First-principles data

## polar orthorhombic (Pca21) ZrO2 with Al on 6.25% of the cation sites and compensating vacancies on 1.56% of the O sites, +1% biaxially strained (001) film, disorder represented by a single Zr30Al2O63 SQS, concerted polarization flip via Pbcm as the oxygens pass between cations from one side of their plane to the other
HSE06 on r2SCAN+rVV10 geometries results
theoretical band gap (at the transition state): 4.88 eV

## rutile-phase TiO2 with 1 substitutional Sn on the Ti sublattice per 8-formula-unit supercell, P-1 film, (101) orientation, epitaxially clamped to IrO2
HSE06 on r2SCAN+rVV10 geometries results
remark: not checked against measurements; for one orientation of the dopants
theoretical band gap: 3.59 eV

## polar orthorhombic HfO2 whose cation sites are 6.25% Y and 6.25% Sc, with 3.12% of the O sites vacant to compensate, unstressed, disorder represented by a single Hf28Y2Sc2O62 quasirandom cell
DFT-PBEsol results
remark: not checked against measurements
theoretical band gap (counting any defect levels): 3.64 eV

## 90° ferroelectric domain wall lying in the (011) plane of Pca2_1 ZrO2 in the head-to-tail configuration, a twin that exchanges b and c, by the operation (a,c,-b)
r2SCAN+rVV10 results
remark: not checked against measurements
theoretical band gap (of a single domain, on the supercell's k-mesh): 4.40 eV
theoretical band gap (with the walls, on the supercell's k-mesh): 4.02 eV
valence band edge relative to a single domain's: 0.06 eV
conduction band edge relative to a single domain's: -0.32 eV
size of the potential step across the wall: 0.36 eV

## layered hexagonal (held flat) AlN with Zn on 4.17% of the cation sites and Si on 4.17% of the cation sites, stress-free, one quasi-random Al44Zn2Si2N48 cell
HSE06 on r2SCAN+rVV10 geometries results
remark: this method missed its lab check
theoretical band gap (counting any defect levels): 4.55 eV

## single-layer SnS with the SnS structure, after relaxation of an initially polar structure
r2SCAN+rVV10 results
remark: not checked against measurements
theoretical band gap: 1.86 eV

## polar orthorhombic (Pca21) Hf0.5Zr0.5O2 with Gd on 6.25% of the cation sites and compensating vacancies on 1.56% of the O sites, (001) film, εxx = εyy = -3%, single SQS cell (Hf15Zr15Gd2O63)
DFT-r2SCAN results
remark: not checked against measurements; 4f levels left out
theoretical band gap (counting any defect levels): 3.86 eV

## Zn/Hf co-doped rocksalt GaN with 25% Zn and 25% Hf on the cation sites, unstressed, disorder represented by a single Ga24Zn12Hf12N48 quasirandom cell
HSE06 on r2SCAN+rVV10 geometries results
remark: this method missed its lab check
theoretical band gap (counting any defect levels): 2.76 eV

## antipolar Pbca HfO2 co-doped with 3.12% Nb on the cation sublattice and 1.56% N on the anion sublattice, unstressed, disorder represented by a single Hf31NbO63N quasirandom cell
DFT (LDA) results
remark: not checked against measurements
theoretical band gap (counting any defect levels): 3.25 eV

## HfO2, tetragonal, S.G. P42/nmc, 6.25% of cation sites occupied by C, unstressed, disorder represented by a single Hf30C2O64 quasirandom cell
HSE06 on r2SCAN+rVV10 geometries results
remark: not checked against measurements; the tetragonal cell is distorted, and is tetragonal only on average
theoretical band gap (counting any defect levels): 5.75 eV

## Pbca ZrO2 with 6.25% La cation-site substitution, 1.56% compensating O-site vacancies and 1.56% uncompensated O-site vacancies, unstressed, disorder represented by a single Zr30La2O62 quasirandom cell
HSE06 on r2SCAN+rVV10 geometries results
remark: not checked against measurements
theoretical band gap (counting any defect levels): 1.08 eV

## m-phase HfO2 (P21/c) containing gallium at 12.5% and niobium at 12.5% of all cations, unstressed, disorder represented by a single Hf24Ga4Nb4O64 quasirandom cell
DFT-HSE06 results
remark: not checked against measurements
theoretical band gap (counting any defect levels): 4.58 eV

## Ruddlesden-Popper Sr3Ti2O7 with 4 Sr replaced by Pb per 2 formula units, lowest in energy of the arrangements tried, relaxed to σij = 0, C2/m space group
DD-PBE0 on r2SCAN+rVV10 geometries results
remark: not checked against measurements; functionals give different space groups
theoretical band gap: 3.49 eV

## wurtzite-structure AlN with 33.3% of its cation sites occupied by Lu, (0001) film, εxx = εyy = +3%, single SQS cell (Al32Lu16N48)
HSE06 on r2SCAN+rVV10 geometries results
remark: this method missed its lab check
theoretical band gap (counting any defect levels): 3.87 eV

## polar orthorhombic Hf0.5Zr0.5O2 whose cation sites are 12.5% Y and 6.25% Ce, with 3.12% of the O sites vacant to compensate, unstressed, disorder represented by a single Hf13Zr13Y4Ce2O62 quasirandom cell
DFT-HSE06 results
remark: not checked against measurements; the polar phase is strongly distorted; a more distorted form of the stress-free polar phase is lower
theoretical band gap (counting any defect levels): 4.03 eV

## Mg/Hf co-doped zinc-blende Al0.67Sc0.33N (2.08% Mg and 2.08% Hf, as fractions of cation sites), unstressed, disorder represented by a single Al30Sc16HfMgN48 quasirandom cell
HSE06 on r2SCAN+rVV10 geometries results
remark: this method missed its lab check
theoretical band gap (counting any defect levels): 3.74 eV